{"formula": "Sc6Sn2C", "sg": "Fm-3m", "xc": "PBEsol", "bulk modulus K [GPa]": 82}
{"formula": "BAl3P2As2", "sg": "Pmm2", "xc": "PBEsol", "bulk modulus K [GPa]": 90}